Computed values

Task: estimate the hybrid DFT (HSE06) result for free-standing 2H-WSe2 monolayer with an adsorbed Re atom.
Answer: thermodynamically stable charge state with the Fermi level at mid-gap 0.00 e, highest stable charge state 1 e and lowest thermodynamically stable charge state -1 e

Task: estimate the DFT (PBEsol) result for the band of the symmetric Mo-C stretch of CH bonded to two C and Mo (mixed with the symmetric Mo-C stretch of CH bonded to two C and two Mo; one mode per cell) at the reacting site after the step C5H5* → C5H4* + H* (earlier: Cp is adsorbed alone) on Mo(110) (clean) (cell covering 1.1 square nanometres) (remark: not checked against measurements; the product may have lower forms).
Answer: absolute IR intensity A per cell (E-field perpendicular to the surface) 1.2 km/mol

Task: estimate the RPBE on r2SCAN geometries result for interstitial In in amorphous W50Si20N30 (relaxation started from the biggest holes in the network, averaged over sites) (remark: not checked against measurements; a learned potential made the glass; an estimate, as the glass settled further at some sites; the glass settled further at some sites).
Answer: heat of solution relative to bulk In 1.40 eV

Q: What does HSE06 ΔSCF on r2SCAN+rVV10 geometries give for a surface Hf atom (bonded to 4 F and O, and to N of the adsorbate; 0.1 Å above the adsorbate-free surface's top heavy atom) beside intact adsorbed Hf(NEtMe)4 on fluorinated monoclinic HfO2(-111) surface (18.3 F/nm²) (surface coverage 0.76 nm⁻²) (remark: its lab check passed, but had no case like this; the surface is metastable, as it has a lower form; its calibration, in a metal, may not carry over; a bond of the surface opens; less sure, as electrons probably drifted into a level that the hole pulls down; less sure for a transition metal in a compound)?
A: The Hf 4f7/2 core ionization energy (relative to the vacuum level of the surface with no adsorbate, calibrated using one experimental peak) is 24.36 eV.

Task: estimate the r2SCAN+rVV10 result for the band of the skeletal bend at N bonded to two C and two Ir (mixed with the skeletal bend at Ir bonded to 9 Ir and N; antisymmetric Ir-N stretch of N bonded to two C and two Ir; the 2nd highest in wavenumber of 3 such; one mode per cell) at the reacting site after the step Ti(NMe2)4 → Ti(NMe2)3* + NMe2* on Ir(111) (clean) (cell covering 1.0 square nanometres) (remark: such values missed their lab check in r2SCAN+rVV10; the product may have lower forms).
Answer: harmonic wavenumber 426 cm^-1 and harmonic band position after H → D exchange 374 cm^-1

Task: estimate the r2SCAN on HSE06 geometries result for a pair made of Nb substituting for Zr and Ge substituting for Zr (NbZr–GeZr) in monoclinic ZrO2 (charge 0, spin 1/2, about C1 symmetry, nucleus: O with 1 Nb at 2.07 Å and 2 Zr at 2.11 to 2.20 Å, 2.6 Å from the atom with the most spin) (remark: this charge is never the stable one; in a test radical the isotropic part was over 25% off the all-electron value).
Answer: ¹⁷O A_iso -52.5 MHz and ¹⁷O dipolar hyperfine coupling T (A∥ = a_iso + 2T) -7.16 MHz

Task: estimate the r2SCAN+rVV10 result for the band of the antisymmetric Si-N stretch of NH bonded to two Si (mixed with the Si-O stretch of OH bonded to Si; one mode per cell) at the reacting site before the step O-H* + HfCl4 → O-HfCl3* + HCl on β-Si3N4(0001) with 6.0 OH/nm² and 6.0 NH/nm² (cell covering 1.5 square nanometres) (remark: such values missed their lab check in r2SCAN+rVV10).
Answer: harmonic wavenumber 940 cm^-1

Task: estimate the ωB97M-V/SMD//B3LYP-D4 result for water attack on cluster-modeled InAs (In(OH)2(H2O)-AsH2) with In-As bond rupture in aqueous solution (extra explicit H2O: 6, medium: pure water, reaction: hydrolysis) (remark: this method missed its lab check; the metal has fewer neighbors than in many solids, so may react far more easily than its film; the metal may hold too few waters; ωB97M-V's barriers on metals are below measured ones).
Answer: ΔG‡(25 °C, largest rise from reactants or any earlier minimum) 105.0 kJ mol⁻¹ and log10 of the pseudo-first-order Eyring rate constant per bond in s⁻¹ at 25 °C in pure water -5.6

Task: estimate the optB88-vdW//rev-vdW-DF2 result for adsorbed HCOO on Me-amd-precovered (2.5 nm⁻²) Rh(111) (1.57 nm² cell, Me-amd: N,N'-dimethylacetamidinate) (remark: the same calculation in rev-vdW-DF2 missed its lab check on clean surfaces; the clean surface's cell may differ in width).
Answer: adsorption energy penalty vs. the clean surface (positive = weaker binding) -0.16 eV

Task: estimate the DFT (r2SCAN) result for Zn and Hf co-doped wurtzite AlN (8.33% and 8.33% of cation sites, respectively) (uniform switching path through layered-hexagonal, (0001) film, ε_biax = 0%, one quasirandom Al40Zn4Hf4N48 cell) (remark: the same calculation in r2SCAN+rVV10 missed its lab check; real films switch at far lower fields).
Answer: E_c,int from the path's maximum slope, forward direction 31.1 MV/cm and intrinsic switching field from the maximum slope of the energy path, backward 31.1 MV/cm

Q: What does PBEsol on HSE06 geometries give for Ga on Si's site next to interstitial K in alpha-quartz SiO2 in P3221 (charge +1, spin 1/2, about C1 symmetry, nucleus: O with 2 Si at 1.60 to 1.63 Å, 2.52 Å from the atom with the most spin) (remark: HSE06, which gave the structure, may spread the hole too far)?
A: The ¹⁷O A_iso is -11.2 MHz, the ¹⁷O dipolar hyperfine coupling T (A∥ = a_iso + 2T) is -16.2 MHz, the oxygen-17 quadrupole coupling constant (QCC) is -4.25 MHz and the spin-up minus spin-down electron count in the atom's Voronoi cell is 0.098 electrons.

Task: estimate the r2SCAN+rVV10 result for Mg and Ge co-doped wurtzite GaN (4.17% and 4.17% of cation sites, respectively) (no applied stress, one quasirandom Ga44Mg2Ge2N48 supercell, single-domain homogeneous reversal by way of the h-BN-type structure).
Answer: average anion displacement during polarization switching, measured against the cations 1.274 Å and effective charge of an anion over its travel -2.97 e

Task: estimate the DD-PBE0 on HSE06 geometries result for Zn substituting for Ge (ZnGe) in argutite (GeO2) (charge +1, spin 3/2, about C2h symmetry, nucleus: O with 3 Ge at 1.87 to 1.92 Å, 2.54 Å from the atom with the most spin, mean of 4 alike).
Answer: ¹⁷O A_iso -1.11 MHz, ¹⁷O dipolar hyperfine coupling T (A∥ = a_iso + 2T) -2.15 MHz, oxygen-17 quadrupole coupling constant (QCC) 7.44 MHz and spin-up minus spin-down electron count in the atom's Voronoi cell 0.031 electrons

Q: What does DFT (r2SCAN) give for Zn and Ge co-doped wurtzite GaN (4.17% and 4.17% of cation sites, respectively) (no applied stress, one quasirandom Ga44Zn2Ge2N48 supercell, single-domain homogeneous reversal by way of the h-BN-type structure) (remark: not checked against measurements)?
A: The ferroelectric switching energy barrier is 486.0 meV per formula unit, the ΔE between final and initial polarization states, E_final − E_initial, with dopants kept on their original sites is 0.5 meV per formula unit and the spontaneous polarization P_s (half the switched charge along c) is 133.6 μC/cm².

Q: What does PBEsol ΔSCF on r2SCAN+rVV10 geometries give for a C atom (bonded to H and 3 F) of intact adsorbed CHF3 on clean cubic TaN(100) in a distorted geometry (surface coverage 0.65 nm⁻²) (remark: its lab check passed, but had no case like this; the thin slab distorts; the surface is metastable, as it has a lower form; the slab is probably too thin, so it may be 0.4 eV off)?
A: The C 1s BE (vs. E_F, one-point calibration to experiment) is 292.59 eV.

Q: What does TASK on r2SCAN+rVV10 geometries give for a shorted capacitor of wurtzite Al0.67Sc0.33N (0001) between Pt(111) electrodes (8 cation planes thick, ordered alloy with zigzag chains of the rarer cation, fcc Pt strained to fit the film, single domain, with 1/3 F added for each outermost cation at its top interface, polarized toward the top interface) (remark: the same calculation in HSE06 missed its lab check)?
A: The Φ_n (P pointing away from the interface) is 2.22 eV, the electron SBH at the interface on the head side of the polarization vector is 1.30 eV, the hole barrier Φ_h at the interface with negative bound polarization charge is 1.50 eV and the depth of the valence-band maximum below the electrode Fermi level (P toward the interface) is 2.42 eV.

Task: estimate the LAK on r2SCAN geometries result for an O atom (bonded to 1 In and 2 Zn; 4.00 Å from the defect) at interstitial H (charge +1; as a hydroxyl; nearest metals Ga at 2.5 Å, In at 2.6 Å, In at 2.6 Å, In at 2.9 Å and In at 3.1 Å) in amorphous In-Ga-Zn oxide (In:Ga:Zn = 5:1:3) (remark: such values missed their lab check; a learned potential made the glass).
Answer: ¹⁷O quadrupole coupling constant (C_Q) 4.03 MHz

Task: estimate the PBEsol + Kubo-Greenwood result for cobalt atoms randomly occupying silicon lattice sites in cubic CoSi2 in Fm-3m, No. 225 (5.8 per 100 lattice sites, i.e. 9% of the Si sublattice, ferromagnetic initialization, static lattice, directionally averaged).
Answer: ρ_0↑ (↑ = spin parallel to the starting moments) 210 micro-ohm cm and spin-down residual resistivity (spin antiparallel to the initial moments) 300 micro-ohm cm

Q: What does rev-vdW-DF2 give for an ordered monolayer of the carboxylic acid C13H23F3O2 (R-COOH → RCOO* + ½ H2, R = 12,12,12-trifluorododecyl) on bare Cu(100) (remark: this kind of calculation missed its lab check)?
A: The SAM packing density with the lowest energy per adsorbate (3.16 vs 3.94 vs 4.51) is 3.94 molecules/nm².

Task: estimate the DFT (r2SCAN) result for B on Si's site with added H near the interface of SiO2 on Si(001) (0.6 Å into the Si from interface 1) (remark: one site in one model; not checked against measurements).
Answer: passivation energy E_pass vs. molecular H2 (E_F = E_v + E_g/2 of Si, exothermic if negative) -0.90 eV

Q: What does DFT (r2SCAN) give for an O atom (bonded to 4 In; 2.48 Å from the defect) at an O vacancy (charge 0; the missing O was bonded to 4 In; nearest metals In at 1.4 Å, In at 2.1 Å, In at 2.2 Å, In at 2.5 Å and In at 3.8 Å) in amorphous In-Ga-Zn oxide (In:Ga:Zn = 10:1:1) (remark: such values missed their lab check; a learned potential made the glass; it may ionize in a larger cell)?
A: The ¹⁷O quadrupole coupling constant (C_Q) is -1.82 MHz and the EFG asymmetry parameter η is 0.77.

Task: estimate the HSE06 on r2SCAN+rVV10 geometries result for tetragonal (P42/nmc) ZrO2 co-doped with 12.5 at.% Sc and 6.25 at.% Mo (cation basis) (σ = 0, single SQS configuration, Zr26Sc4Mo2O64) (remark: the same calculation in r2SCAN+rVV10 missed its lab check).
Answer: total energy difference with respect to the polar Pca2_1 polymorph -7.3 meV per formula unit

Task: estimate the DFT (r2SCAN) result for a pair made of F substituting for N and Be substituting for Ga (FN–BeGa) in GaN (charge +1, Cs symmetry, local vibrational mode: the 4th highest of 5, in a phonon gap).
Answer: mode kinetic energy fraction on the defect Be 0.60, kinetic energy distribution (KED) fraction for the more strongly contributing of 2 N atoms located 1.70 Å from the defect Be 0.12, proportion of the vibrational mode's kinetic energy carried by an N neighbour 1.70 Å away from the Be of the defect (lesser share of 2 such neighbours) 0.06, mode kinetic energy fraction on N at 1.71 Å from the defect's Be 0.05 and polar angle θ of the displacement relative to c (defect Be) 76 degrees

Task: estimate the RPBE//rev-vdW-DF2 result for MoCl4 adsorbed on Si-terminated tetragonal MoSi2(112) precovered with 7.3 H per nm² (1.24 nm² cell) (remark: the same calculation in rev-vdW-DF2 missed its lab check on clean surfaces; it may split as it lands).
Answer: adsorption energy penalty vs. the clean surface (positive = weaker binding) 0.79 eV

Q: What does hybrid DFT (HSE06) give for a pair made of S substituting for N and Hf substituting for Al (SN–HfAl) in AlN (charge +1, spin 1/2, about Cs symmetry, nucleus: Al with 3 N at 1.85 to 1.86 Å and 1 S at 2.21 Å, 3.83 Å from the atom with the most spin)?
A: The aluminum-27 nuclear quadrupole coupling eQV_zz/h is 11.3 MHz, the EFG asymmetry parameter η is 0.23, the spin-up minus spin-down electron count in the atom's Voronoi cell is 0.023 electrons, the site-projected net spin of s character (PAW sphere) is 0.005 electrons, the l = 1 component of the spin population in the atom's PAW sphere is 0.009 electrons and the d contribution to the site's PAW-sphere spin magnetisation is 0.002 electrons.

Q: What does ωB97M-V//r2SCAN+rVV10 give for the etch reaction GaF3(s) + H2(g) → GaHF2(g) + HF(g) of GaF3 bulk in R-3c (remark: only r2SCAN+rVV10 has a lab check's verdict)?
A: The energy of the overall reaction per atom removed is 2.97 eV.

Task: estimate the PBEsol ΔSCF on HSE06 geometries result for an added Si atom (bonded to 1 C at 1.98 Å and 3 Si at 2.18 to 2.32 Å; 2.0 Å into the 4H-SiC from the interface) at Si on C's site (charge 0; 2.0 Å into the 4H-SiC from the interface) in a stack of 4H-SiC(11-20) with an overlayer of SiO2 (remark: atoms' shifts narrowly missed their lab check; one small model of the interface; the frozen core made Si's shifts 12% too large in test molecules).
Answer: Si 2p CLS vs. the mean BE inside defect-free 4H-SiC -1.59 eV, silicon 2p chemical shift excluding final-state screening, referred to the average photoemission line inside the defect-free SiC (4H polytype) -1.23 eV and Si 2p CLS, final-state part (ref. mean line inside defect-free 4H-SiC) -0.36 eV

Q: What does DFT (r2SCAN) give for a Ga atom (bonded to 4 O at 1.79 to 1.89 Å) (the higher in coupling of 2 such) in amorphous ternary oxide containing indium and gallium in a mole ratio of 1 to 1 (quenched structure 5, no defects) (remark: such values missed their lab check; a learned potential made the glass)?
A: The ⁷¹Ga QCC (C_Q) is -15.6 MHz and the EFG asymmetry parameter η is 0.77.

Task: estimate the r2SCAN+rVV10 result for the etch step *Ga + *PH2 + HCl(g) → *Ga-Cl + PH3(g) (HCl turning PH2 into PH3; once the site has reacted with 2 HCl) on bare GaP(110) (1.25 nm² cell) (remark: not checked against measurements).
Answer: pre-reaction adsorption energy, negative for a bound state -0.45 eV, net reaction energy including product desorption, relative to the separated reactants 0.64 eV, ΔE_rxn (separated reactants → separated products, most favourable site found) -0.71 eV and reaction energy before product desorption, relative to the separated reactants -0.38 eV

Q: What does rev-vdW-DF2 give for CH3C(CH2)N/NiAl(100) (Al-terminated) (remark: this method missed its lab check)?
A: The energy of formation from CH4(g), NH3(g) and H2(g) is 1.10 eV.

Q: What does DFT (r2SCAN) give for an O atom (bonded to 3 Ga at 1.80 to 2.00 Å) in amorphous ternary oxide containing indium and gallium in a mole ratio of 1 to 5 (quenched structure 7, no defects) (remark: such values missed their lab check; a learned potential made the glass)?
A: The ¹⁷O quadrupole coupling constant (C_Q) is 5.32 MHz and the EFG asymmetry parameter η is 0.22.

Q: What does DFT (r2SCAN) give for vacancy-mediated migration of Ag in orthorhombic TiSi2 in Cmcm, No. 63 (on the Si site, paired with a V_Si, axes a < c < b)?
A: The QTAIM charge of Ag in the ground-state configuration is -0.57 e, the μ(Ag) in the lowest-energy state is 0 μB, the relaxation volume in the lowest-energy state is 2.4 Å^3, the shortest Ag-Si distance in the lowest-energy state is 2.53 Å and the shortest Ag-Ti distance in the lowest-energy state is 2.75 Å.